First-principles data

[r²SCAN] GaLaPr4 [P-3m1, No. 164]: V/N = 35 Å^3/atom
[r2SCAN+rVV10] Ba2Ge2Te5 [Pna21, No. 33]: κ_lat along the a axis at 300 K from the phonon Boltzmann equation in r2SCAN = 0.80 W/m-K, lattice contribution to the thermal conductivity along b at 300 K (Boltzmann transport, r2SCAN meta-GGA) = 0.78 W/m-K, c-axis κ_lat at 300 K from first-principles Boltzmann transport (r²SCAN) = 0.90 W/m-K, phonon MFP at 50% of cumulative κL at 300 K from the Boltzmann transport equation with r2SCAN = 25.3 nm, isotopically pure average lattice thermal conductivity at 300 K (r2SCAN, BTE) = 0.83 W/m-K, Γ_4ph/Γ_total of heat-carrying phonons at 300 K (r2SCAN, BTE) = 5.8 %
[r2SCAN+rVV10] Tl3AsSe3 [R3m]: ΔEf = -0.3 eV per atom
[r²SCAN] ordered Ta0.5Nb2.5Sn [P42/mcm, No. 132]: calculated density = 9.84 g/cm^3, energy relative to competing phases = -1 meV per atom, atomisation energy per atom = 6.04 eV per atom, density of states at the Fermi level = 1.16 per eV per atom
[r2SCAN+U] MgMo2O4 [Fd-3m, No. 227]: calculated density = 5.49 g/cm^3, energy relative to competing phases = -4 meV per atom
[r2SCAN+rVV10] Si2Te3 (silicon telluride) [C2/m, No. 12], temperature: 300: largest principal value of the r2SCAN BTE lattice thermal conductivity tensor at 300 K = 1.35 W/m-K, isotopically pure average lattice thermal conductivity at 300 K (r2SCAN, BTE) = 1.05 W/m-K, Γ_4ph/Γ_total of heat-carrying phonons at 300 K (r2SCAN, BTE) = 21.2 %, phonon MFP at 50% of cumulative κL at 300 K from the Boltzmann transport equation with r2SCAN = 7.3 nm, κ_lat along the a axis at 300 K from the phonon Boltzmann equation in r2SCAN = 1.27 W/m-K, lattice contribution to the thermal conductivity along b at 300 K (Boltzmann transport, r2SCAN meta-GGA) = 1.35 W/m-K
[r²SCAN] AsHfTe [Immm, No. 71]: ΔEf = -0.9 eV per atom
[r2SCAN+rVV10] CsInSb4 [Pnma, No. 62]: V/N = 38 Å^3/atom